Calculations on the (100) surface of Hf2AlSi2 (Immm) (9.6 Å film) with r²SCAN yield an average distance from each atom to its closest neighbor of 2.574 Å, a geometric slab thickness excluding atomic radii of 8.158 Å and a shortest nearest-neighbor distance of 2.388 Å.

Calculations on the (100) surface of MgZr2Sn (I4/mmm) (4.3 Å film) with r²SCAN yield an average distance from each atom to its closest neighbor of 3.009 Å, a geometric slab thickness excluding atomic radii of 2.606 Å and a shortest nearest-neighbor distance of 2.981 Å.